amorphous HfO2 film surface with an areal OH density of 6.7/nm², reaction ZnEt2 → ZnEt* + Et* (ZnEt2 = diethylzinc), 1.19 nm² cell
functional: optB88-vdW//r2SCAN+rVV10
remark: not checked against measurements; one patch of a glass that a learned potential made
reaction energy (from the separated reactants to the adsorbed products, with the surface annealed): -0.53 eV